Simulation summary

* hydroxylated monoclinic ZrO2(-111) surface (4.5 bridging OH/nm²), surface Zr atom (bonded to 6 O, and to N of the adsorbate; 1.5 Å below the adsorbate-free surface's top heavy atom; one of 2 alike) beside the adsorbed product of the step O-H* + Hf(NEtMe)4 → O-Hf(NEtMe)3* + HNEtMe, 0.75 nm⁻² coverage: HSE06 ΔSCF on r2SCAN+rVV10 geometries (remark: its lab check passed, but had no case like this; the product may have lower forms; less sure for a transition metal in a compound) core-level Zr 3d5/2 binding-energy shift (relative to the substrate's own line) 0.00 eV